DFT (PBE) predicts that anatase HfO2 (001) (slab thickness = 7.9 Å) has a computed band gap of 3.8 eV. Experimentally, HfO2 (phase not stated) has a band gap of 6.0 eV (gate dielectric).

DFT (PBEsol) predicts that Nb2AsP (010) (Imm2) (slab thickness = 8.5 Å) has a γ_surf of 2.8 J m-2.